Simulation summary

DFT (PBE) run on cubic PtTiSi (F4̄3m), -1% uniaxial strain along [001] finished: calculated minimum vertical band gap = 1.675 eV
BLYP run on trigonal AlNiAg₂ (P3m1), at 2.5 GPa finished: DOS near EF (about ±0.2 eV) = 0.486 states/eV per atom
DFT (PBE) run on monoclinic MnCuO₂, +1.5% uniaxial strain along [010], other dimensions held (remark: doubtful) finished: DOS near EF (about ±0.2 eV) = 0.089 states/eV per atom, spin polarization around the Fermi energy = 78.28 %
DFT (PBEsol) run on rhombohedral Al₂InScO₆ (R3), -1% biaxial strain in the (11-20) plane (remark: without LO-TO splitting) finished: top zone-centre optical mode = 698 cm⁻¹
hybrid DFT (HSE06) run on Na2Nb2O3Se3 (R3) finished: calculated band gap Eg = 1.3 eV
DFT-LDA run on Ga3Al2Sb4As (R3m) finished: calculated band gap Eg = 0.0 eV
WC run on gamma-platinum dibismuthide finished: DOS near EF (about ±0.4 eV) = 0.413 states/eV per atom
revPBE run on tetragonal ordered LiTa₀.₅Nb₀.₅O₃ (P4/m) finished: conduction-band effective mass = 0.46 m_e